Calculated properties

According to RPBE//r²SCAN+rVV10, the etch step (*O)3Si(OH) + HF(g) → (*O)3SiF + H2O(g) (HF replacing OH) on amorphous SiO2 (4.1 OH/nm²) (starting geometry around one Si atom: Si-O bonds of 1.59, 1.61, 1.64 and 1.65 Å, in a cell of 1.45 nm²) (remark: not checked against measurements; one patch of a glass that a learned potential made; one site of one small amorphous model; the surface is metastable, as it has a lower form) has a reactant adsorption energy before reaction (negative means binding) of -0.43 eV, a reaction energy from the separated reactants to the separated products of -0.15 eV, a ΔE (separated reactants → separated products, best site) of -0.33 eV, an energy change from the separated reactants to the products as adsorbed, desorption not included of -0.44 eV and an E_des of the gaseous product of 0.29 eV.
According to r²SCAN+rVV10, the reaction PH3(g) + Cl* → PH2* + HCl(g) (exchange with a surface group; the two bonds swap partners) at a surface Si atom on Cl-terminated Si(001)-(2×1) (surface supercell of 2.36 nm²) (remark: not checked against measurements) has a reactant adsorption energy (negative if bound) of -0.12 eV, a reaction energy from separated reactants to separated products of 0.46 eV and an E_rxn with the gaseous product still adsorbed, relative to the separated reactants of 0.71 eV.
According to rev-vdW-DF2//r²SCAN+rVV10, the etch step CHF3(g) → CHF2 (on 1 Ge) + F (on 1 Ge) (CHF3 breaking its C-F bond) on adsorbate-free Ge(100)-p(2×2), buckled dimers (cell area 1.28 nm²) (remark: not checked against measurements) has a reactant adsorption energy before reaction (negative means binding) of -0.18 eV and an energy of reaction, separated reactants to product of -1.07 eV.
At the RPBE//r²SCAN+rVV10 level, the reaction SiCl2(g) + Cl* → SiCl3* (insertion in a surface bond) at a surface Si atom on Cl-terminated Si(001)-(2×1) with one subsurface Ge atom directly below the reaction site (surface supercell of 2.36 nm²) (remark: not checked against measurements) shows a reactant adsorption energy (negative if bound) of 0.15 eV and a product energy referenced to the separated reactants of -0.31 eV.
According to ωB97M-V//r²SCAN+rVV10, the reaction (O)2Al(OiPr)* + H2O → (O)2Al(OH)* + iPrOH (co-reactant's ligand exchange; following O-H* + AlMe2(OiPr) → O-AlMe(OiPr)* + CH4 and then O-H* + O-AlMe(OiPr)* → (O)2Al(OiPr)* + CH4; the grafted Al is bonded to one Al, two O and one OH of the surface) on (0001)-oriented α-Al2O3 with a hydroxylated surface, 15.3 bridge-bonded OH per nm² (surface supercell of 1.37 nm²) (remark: not checked against measurements) has a reactant adsorption energy (negative if bound) of -0.74 eV, a reaction energy from separated reactants to separated products of 0.18 eV, an E_rxn with the gaseous product still adsorbed, relative to the separated reactants of -0.56 eV and a product desorption energy of 0.74 eV.
According to ωB97M-V//r²SCAN+rVV10, the etch step HBr(g) → Br (on 1 Hf) + H (on 1 O) (HBr splitting its H-Br bond, starting over Hf and O) on amorphous HfO2 with 6.7 F per nm² (1.19 nm² cell) (remark: not checked against measurements; one patch of a glass that a learned potential made; the surface is metastable, as it has a lower form) has a reactant adsorption energy before reaction (negative means binding) of -0.59 eV and an energy of reaction, separated reactants to product of -1.13 eV.
According to RPBE//r²SCAN+rVV10, the reaction SiH4(g) → SiH3* + H* (dissociative adsorption; SiH3 goes to the C atom and H to the Si atom) at the two atoms of one dimer (bare Si and bare C) on clean Si(001) 2×1 (surface supercell of 2.36 nm²) (remark: not checked against measurements) has a reactant adsorption energy (negative if bound) of 0.12 eV and a product energy referenced to the separated reactants of -1.52 eV.
According to rev-vdW-DF2//r²SCAN+rVV10, the etch step HBr(g) → Br (on 1 Si) + H (on 1 N) (HBr splitting its H-Br bond, starting over Si and N) on β-Si3N4 (0001), clean surface (cell area 1.50 nm²) (remark: not checked against measurements; the surface is metastable, as it has a lower form) has a reactant adsorption energy before reaction (negative means binding) of -0.79 eV and an energy of reaction, separated reactants to product of -3.28 eV.
At the HSE06-D3(BJ)//r²SCAN+rVV10 level, the etch step *NH + HF(g) → F (on 1 Al) + *NH-H (HF splitting its H-F bond; once the site has reacted with 1 HF) on bare (10-10) facet of AlN (cell area 0.93 nm²) (remark: not checked against measurements) shows a reactant adsorption energy before reaction (negative means binding) of -1.38 eV and an energy of reaction, separated reactants to product of -2.57 eV.
At the ωB97M-V//r²SCAN+rVV10 level, the reaction O-GaMe2* + H2O → O-GaMe(OH)* + CH4 (co-reactant's ligand exchange; following O-H* + GaMe3 → O-GaMe2* + CH4; the grafted Ga is bonded to one O and one OH of the surface) on hydroxylated (010) surface of β-Ga2O3 with terminal and bridging OH densities of 5.8 and 5.8 nm⁻², respectively (surface supercell of 1.37 nm²) (remark: not checked against measurements) shows a reactant adsorption energy (negative if bound) of -0.85 eV, a reaction energy from separated reactants to separated products of -1.00 eV, a ΔE_rxn from the separated reactants to the separated products, at the most favourable site found of -1.72 eV, an E_rxn with the gaseous product still adsorbed, relative to the separated reactants of -1.14 eV and a product desorption energy of 0.14 eV.
According to ωB97M-V//r²SCAN+rVV10, the reaction MoO2Cl2 → MoO2Cl* + Cl* (dissociative adsorption) on (101)-oriented anatase TiO2 with a clean surface (surface supercell of 1.16 nm²) (remark: not checked against measurements) has a reactant adsorption energy (negative if bound) of -1.53 eV and a product energy referenced to the separated reactants of -1.73 eV.